Formula; Symmetry; System; Method; Result
PbC4N6; #62; -; DFT-r2SCAN; "electron mass (along b) 1.6 m_e; electron mass (along a) 16 m_e"
Cu2NpIrO8; #65; iridium-193 Mössbauer spectra; DFT-r2SCAN; isomer shift against Ir metal (Ir) 0.30 mm/s
Sc2TaRh5B2; #127; -; DFT-r2SCAN; "interband ε2 (0.5 eV) 39; interband ε2 (0.75 eV) 31; interband ε2 (1 eV) 27; interband ε2 (1.25 eV) 21; interband ε2 (1.5 eV) 16; interband ε2 (2 eV) 18"
Fe2MoSi; #123; -; DFT-r2SCAN; mean spins with what they induce (Fe) 2.11 μB